zinc-blende gallium(III) arsenide, Rh-for-Ga substitution, net magnetization 0 μB (q = +2), 1 μB (q = +1) by r2SCAN (remark: one charge would lose its carrier to a band; such energies were too low in their lab check) => vertical emission energy for radiative capture of an electron by the defect in charge state +2 0.89 eV, E<sub>opt</sub> (vertical), hole photoionization to the valence band from charge +2 0.07 eV
gaseous HfMeF2, name: difluoro(methyl)hafnium by G0W0@ωB97X-D3(BJ)//ωB97X-D3(BJ) (remark: not checked against measurements) => ionization energy of occupied level 1, counted from the highest, degenerate levels grouped 7.6 eV, ionization energy of occupied level 2, counted from the highest, degenerate levels grouped 10.6 eV, ionization energy of occupied level 3, counted from the highest, degenerate levels grouped 14.1 eV, ionization energy of occupied level 4, counted from the highest, degenerate levels grouped 14.1 eV, ionization energy of occupied level 5, counted from the highest, degenerate levels grouped 14.7 eV, ionization energy of occupied level 6, counted from the highest, degenerate levels grouped 15.0 eV
ZnF<sub>2</sub>(110) with one added ZnF<sub>2</sub> unit, ligand transfer F* + TiCl4 → Cl* + TiFCl3, which hands Cl to the added Zn atom (originally bonded to 5 F), simulation cell with a 1.65 nm² cross-section parallel to the surface by ωB97M-V//r2SCAN+rVV10 (remark: not checked against measurements; the product has a lower form) => reaction energy at infinite separation of both reactants and products -0.32 eV, ΔE<sub>des</sub> of the gaseous product 0.97 eV
association complex formed by GeH(CH<sub>3</sub>)<sub>3</sub> and Al(CH<sub>3</sub>)<sub>3</sub> in the gas phase before they exchange ligands to yield Ge(CH<sub>3</sub>)<sub>4</sub> and AlH(CH<sub>3</sub>)<sub>2</sub>, total electron spin 0 by ωB97X-D3(BJ) => S<sub>rel</sub> (298 K, 1 bar, separated reactants as zero) -152.1 J/(mol K), r(Ge–Al) for the extra bond linking the two reactants 3.22 Å, Mayer bond order for the additional inter-reactant Ge-Al bond 0.12, sum of Hirshfeld charges on the atoms of the first reactant 0.19 e
cyclo[CH(SiH3)CHCHCHCH] adsorbed on Si-terminated HfSi(210) (axes b < c < a) by optB88-vdW//rev-vdW-DF2 (remark: the same calculation in rev-vdW-DF2 missed its lab check) => adsorbate binding energy (negative = attractive) -1.88 eV, formation energy relative to SiH<sub>4</sub>(g), CH<sub>4</sub>(g) and H<sub>2</sub>(g) 4.09 eV
reaction Rh(EtCp)(cod)* → Rh(EtCp)* + cod* on Rh(111) precovered with 10.2 H per nm², 1.57 nm² cell, cod: 1,5-cyclooctadiene by RPBE//rev-vdW-DF2 (remark: DFT didn't follow the whole path; the reactant is unbound in this method, so this means little) => activation energy from the adsorbed reactant 1.88 eV
O vacancy in amorphous In–Zn–O with a cation ratio In:Zn of 1:3, 153-atom cell, configuration 1 by r2SCAN (remark: a learned potential made the glass; not checked against measurements; corrected for the glass's own relaxation) => activation energy for long-range migration out of the deepest trap site, charge +2 1.48 eV
clean monoclinic HfO<sub>2</sub>(-111) surface, Br atom (bonded to O of the surface) of reacted Br2 (split into Br (on Hf) and Br (on O)), areal coverage of 0.76 per square nanometer by PBEsol ΔSCF on r2SCAN+rVV10 geometries (remark: its lab check passed, but had no case like this; other products may be lower; less sure, as electrons probably drifted into a level that the hole pulls down) => binding energy E<sub>b</sub> of the bromine 3d5/2 level with respect to the vacuum level of the surface without adsorbates (calibrated to one measured line) 75.88 eV
boron nitride (BN) (space group F-43m, No. 216), B substituting for N at an undissociated screw dislocation, 1/2⟨110⟩ Burgers vector, ⟨110⟩ line direction, most stable core configuration found, defect spacing 10.2 Å along the line by r2SCAN => B nearest-neighbour distance at the dislocation core (q = 0) 1.56 Å, Löwdin Q(B), core site, charge state 0 -0.21 e, core-centre distance of the minimum-energy site, charge 0 0.6 Å, percentage excess in Voronoi volume, in the pristine core, at its preferred site in charge state 0 11.2 %
ruthenium metal (Ru) (space group P6<sub>3</sub>/mmc, No. 194), pair of substitutional molybdenum (replacing ruthenium) and interstitial carbon atoms, 96-atom host supercell by RPBE on rescaled r2SCAN geometries (remark: not checked against measurements; only an order of magnitude, with no vibrational entropy) => equilibrium log₁₀[c<sub>pair</sub>/(c<sub>1</sub> c<sub>2</sub>)] in dilute solution at 100 °C (c<sub>1</sub> and c<sub>2</sub> for unpaired atoms, all concentrations per host atom) 3.4, equilibrium log₁₀[c<sub>pair</sub>/(c<sub>1</sub> c<sub>2</sub>)] in dilute solution at 400 °C (c<sub>1</sub> and c<sub>2</sub> for unpaired atoms, all concentrations per host atom) 2.3
a 6-atom Pt cluster on bare RuO2(110), lowest heaped or upright form by PBEsol (remark: the slab's magnetism may be an artefact) => shortest Pt-Pt internuclear distance in the cluster 2.55 Å, distance to the nearest surface O atom 1.97 Å, net Bader charge of the cluster 0.88 e, μ<sub>spin</sub>(cluster), Hirshfeld 0.0 μ_B, adhesion energy of the cluster to the support, without cluster relaxation energy (positive = attractive) 9.94 eV
clean InN(0001)-2×2 with In adatoms, reaction N2H4(g) → NH2* + NH2* (dissociative adsorption; NH2 goes to the In rest atom and NH2 to the In adatom) at an adatom and the nearest rest atom (bare In and bare In), 1.30 nm² cell by r2SCAN+rVV10 (remark: a structure isn't fully relaxed) => ΔZPE‡ (transition state minus adsorbed state) -0.14 eV, ΔZPE of the transition state relative to the separated reactants -0.06 eV
surface reaction ZrCl<sub>4</sub>* + AlI<sub>3</sub>* → AlClI<sub>3</sub>* + ZrCl<sub>3</sub>* on an Al-terminated (110) slab of D0_23 ZrAl<sub>3</sub> by harmonic transition-state theory on r2SCAN+rVV10//rev-vdW-DF2 (remark: the same calculation in rev-vdW-DF2 missed its lab check on barriers; a lower path, on which other bonds change too, may exist; a much lower path may exist; further bonds break past the saddle) => log10(k<sub>f</sub>/s⁻¹) at 200 °C, per site at unit coverages -12.5, log10(k<sub>f</sub>/s⁻¹) at 300 °C, per site at unit coverages -8.0, log10(k<sub>f</sub>/s⁻¹) at 400 °C, per site at unit coverages -4.8, log10 of the reverse rate coefficient in s⁻¹ per surface site at 300 °C, for unit coverages of the reacting species 5.7
V_Ga near the Al<sub>2</sub>SiO<sub>5</sub>/GaN(0001) interface, depth 6.1 Å in GaN, interface 1 = Ga-polar (0001) GaN meeting Al<sub>2</sub>SiO<sub>5</sub>, 4 N nearest neighbours by HSE06 (remark: one site in one model; the defect moves or rebonds away from this site; not converged with the cell's size; this method missed its lab check) => trap energy E<sub>T</sub> − E<sub>v</sub> in GaN band-edge reference, vertical transition +4 → +3 0.80 eV, reorganisation energy released in charge state +3 after vertical charge transition from +4 0.71 eV, trap energy E<sub>T</sub> − E<sub>v</sub> in GaN band-edge reference, vertical transition +3 → +4 -0.60 eV, reorganisation energy released in charge state +4 after vertical charge transition from +3 0.70 eV, mass-weighted structural difference between the equilibrium geometries in charge states +4 and +3 2.2 amu^½ Å
C (space group Fd-3m), Hg on C's site, charge -1, spin 1/2, about C3v symmetry, nucleus: C with 4 C at 1.49 to 1.57 Å, 1.49 Å from the atom with the most spin, mean of 3 alike by DD-PBE0 on HSE06 geometries => ¹³C isotropic hyperfine parameter a<sub>iso</sub> -18.0 MHz, dipolar ¹³C hyperfine coupling constant T (A∥ = a<sub>iso</sub> + 2T) -0.83 MHz, spin density integrated over the atom's Voronoi cell -0.001 electrons
(0001)-oriented α-Al<sub>2</sub>O<sub>3</sub> with a hydroxylated surface (15.3 bridging OH sites/nm²), band of the symmetric Si-Cl stretch of Cl bonded to Si (mixed with the motion of the slab's own bonds; one mode per cell) at the reacting site after the step O-H* + SiCl4 → O-SiCl3* + HCl, cell covering 1.4 square nanometres by rev-vdW-DF2 (remark: the product may have lower forms) => mean bond distance of the stretching bonds 2.078 Å
gas-phase formation of TaH<sub>3</sub>Cl<sub>2</sub> and SiH<sub>3</sub>Cl from TaH<sub>2</sub>Cl<sub>3</sub> and SiH<sub>4</sub> via ligand exchange by ωB97X-D3(BJ) => Ta–Cl bond distance (reacting bond, first reactant) 2.28 Å, Mayer's bond order for the reacting tantalum-chlorine bond in the first-listed reactant 1.21, Hirshfeld partial charge on the Ta atom of the first reactant 0.57 e, length of the silicon–hydrogen bond that reacts in the second reactant 1.48 Å, Mayer bond order in reactant 2 of the Si–H bond involved in the reaction 0.96, Hirshfeld partial charge on the Si atom of the second reactant 0.29 e
WSSe/WSSe bilayer (AbA BcB, bottom layer Se-W-S, top layer S-W-Se, both read upward), out-of-plane pressure of 2 GPa, stacking labeled bottom to top, anions in uppercase by rev-vdW-DF2 (remark: not checked against measurements) => potential step (top vacuum minus bottom vacuum) -103.9 mV, ω<sub>shear</sub> (rigid layers) 21.6 cm^-1, wavenumber of the rigid-layer breathing mode 37.6 cm^-1, energy separation of the two uppermost valence bands at the K point 113 meV, site-averaged interlayer electrostatic potential difference φ<sub>upper</sub> − φ<sub>lower</sub> -102.9 mV
bare germanium (001) surface with a 2×1 reconstruction, band of the bend of GeH bonded to B and two Ge (mixed with the Ge-B stretch of BH2 bonded to two Ge; skeletal bend at GeH bonded to B and two Ge; the lower in wavenumber of 2 such; one mode per cell) at the reacting site after the step BH3(g) → BH2* + H* (at the two atoms of one dimer (bare Ge and bare Ge)), cell covering 2.6 square nanometres by PBEsol (remark: not checked against measurements; other bonds also changed, which the equation doesn't show; the product may have lower forms) => absolute IR intensity A per cell (E-field perpendicular to the surface) 0.5 km/mol
CH<sub>4</sub> on the (101) surface of α-cristobalite SiO<sub>2</sub> carrying 4.9 OCH<sub>3</sub> groups per nm², molecular adsorption, coverage 0.61 nm⁻² by r2SCAN+rVV10 => d<sub>min</sub>(C_ads···H_surf), nonbonded 2.85 Å, maximum change in C–H bond length upon adsorption 0.002 Å
bare GaN(10-10), N atom (bonded to 2 C and Si, and to Ga of the surface) of intact adsorbed SiMe3(NMe2), coverage 1.01 per nm² by r2SCAN ΔSCF on r2SCAN+rVV10 geometries (remark: not checked against measurements; at best metastable, as a reacted form is lower) => N 1s core-level shift relative to N bonded to 2 C and one Si in gas-phase SiMe3(NMe2) 1.01 eV, initial-state contribution to the N 1s core-level shift relative to N bonded to 2 C and Si in gas-phase SiMe3(NMe2) 2.78 eV, final-state contribution to the N 1s core-level shift relative to N bonded to 2 C and Si in gas-phase SiMe3(NMe2) -1.77 eV
amorphous gallium-zinc oxide (1:1 Ga:Zn), O atom (bonded to 2 Ga and 1 Zn; 3.48 Å from the defect) at interstitial H (charge -1; as a hydroxyl; nearest metals Zn at 2.4 Å, Ga at 2.5 Å, Ga at 2.6 Å, Zn at 2.6 Å and Ga at 2.9 Å) by LAK on r2SCAN geometries (remark: such values missed their lab check; a learned potential made the glass; metals trap two of the electrons) => ¹⁷O NMR quadrupolar coupling parameter C_Q 4.95 MHz
amorphous multicomponent oxide with In, Ga and Zn cations in a mole ratio of 1:2:1, Ga atom (with a share of the trapped electrons; neighbours O at 1.89, 1.92 and 1.95 Å; nearest metal Ga at 2.46 Å; 4.03 Å from the defect) at interstitial H (charge -1; as a hydroxyl; nearest metals In at 2.7 Å, In at 2.9 Å, Ga at 3.1 Å, Ga at 3.2 Å and In at 3.2 Å) by r2SCAN ΔSCF (remark: not checked against measurements; a learned potential made the glass; metals trap two of the electrons, and in HSE06 such forms are almost never as stable as charge +1; includes a lasting rearrangement of the glass; without the cell's charged background, about 0.2 eV higher per unit of positive charge) => E<sub>B</sub>(Ga 2p) − ⟨E<sub>B</sub>(Ga 2p, defect-free film)⟩ -0.21 eV
ordered Hf<sub>0.5</sub>Zr<sub>0.5</sub>O<sub>2</sub> (space group Pc, No. 7), interstitial H complexed with a F-for-O substitution, O site, 1 Hf + 2 Zr neighbours at a mean 2.11 Å, net moment 1 μB at charge -1 and 0 μB at charge -2 by HSE06 (remark: one charge is never the lowest (negative U); one vibration describes it poorly; from an extrapolated curve; such barriers missed their lab check, and real ones can be far lower) => Marcus electron-capture barrier, q = -1 0.16 eV
4H-silicon carbide, interstitial F complexed with a C interstitial, most stable geometry for each charge state by HSE06 (remark: the spin is unsure; not checked against measurements) => relaxation volume in charge state -1 with the Fermi level at the valence band maximum 17.3 Å³, relaxation volume in charge state -1 with the Fermi level at the conduction band minimum 16.9 Å³, strain derivative of the defect formation energy, dE_f/dε, for biaxial tension in the (001) plane, q = -1, E<sub>F</sub> at the VBM -462 meV/%, strain sensitivity of the defect formation energy under [100] uniaxial tensile stress, signed minimum over orientations (q = -1, Fermi level at VBM) -284 meV/%, max ∂E<sub>form</sub>/∂ε for [100] uniaxial stress, tension positive, maximum taken over orientations, charge state q = -1, ε<sub>F</sub> = VBM -133 meV/%
gas-phase abstraction Ni(EtCp)2 + CH3 → Ni(cyclo[C(CHCH3)CHCHCHCH])(EtCp) + CH4 by ωB97M-V//ωB97X-D3(BJ) (remark: spin-contaminated) => Eckart-barrier tunneling enhancement factor at the highest saddle point at 100 °C 3.8, Eckart-barrier tunneling enhancement factor at the highest saddle point at 200 °C 2.2, Eckart-barrier tunneling enhancement factor at the highest saddle point at 300 °C 1.7, Eckart-barrier tunneling enhancement factor at the highest saddle point at 400 °C 1.5
O vacancy in the interfacial region between an amorphous Al<sub>2</sub>O<sub>3</sub> film and the SnO(001) substrate, 2.7 Å into the amorphous Al2O3 from interface 1, total charge 0, reaction: the O vacancy + H2 → 2 H on its cations by HISS (remark: one path at one site in one model; the products have a lower arrangement; not checked against measurements) => relative energy of the final state (zero: separated neutral site and H<sub>2</sub> gas molecule) -1.21 eV
the aqueous conversion of [Ce(NO2)(H2O)7]²⁺ (distorted capped square antiprismatic, doublet, ligand bound by 2 O) to [Ce(NO2)(H2O)8]²⁺ (capped square antiprismatic, doublet, ligand bound by 1 O), balanced by liquid water; ligand, in any protonation state: nitrite by ωB97M-V/SMD//B3LYP-D4 with no outer waters (remark: not checked against measurements) => change in standard Gibbs free energy at 25 °C 15.7 kJ mol⁻¹
a parallel bilayer of CdI2-type ZnCl2 with its upper layer shifted 1/6 of the cell's long diagonal from AbC CaB stacking, sites lettered from the bottom, anions in capitals, AbC AbC is at 1/3 by r2SCAN+rVV10 (remark: not checked against measurements) => E − E(AbC AbC) 29.47 meV per unit cell, interlayer separation measured between the facing planes of atoms 3.425 Å
monoclinic gallium(III) oxide, Ti-for-Ga substitution complexed with a F-for-O substitution, charge +1, spin 1/2, on the O site with 3 Ga at a mean 1.91 Å and the Ga site with 6 O at a mean 2.00 Å, about C1 symmetry, nucleus: Ga with 4 O at 1.82 to 1.87 Å, 3.39 Å from the atom with the most spin by PBEsol on HSE06 geometries => nuclear quadrupole coupling constant (NQCC) of gallium-69 16.7 MHz, spin density integrated over the atom's Voronoi cell 0.002 electrons
wurtzite aluminum nitride, Tc-for-Al substitution, net magnetization 2 μB (q = +2), 1 μB (q = +1) by r2SCAN (remark: this method missed its lab check) => double donor level (2+/+) above E<sub>v</sub> 1.51 eV, double donor level (2+/+) below E<sub>c</sub> 3.40 eV
gas-phase protolysis WH2Cp2 + CH3C(O)OH → WH2(CH3C(O)O)Cp + CpH by ωB97X-D3(BJ) => activation entropy at 298 K and 1 bar relative to the separated reactants on the singlet surface -170.2 J/(mol K), ZPVE term in the enthalpy barrier for the singlet channel with respect to infinitely separated reactants 0.9 kJ mol⁻¹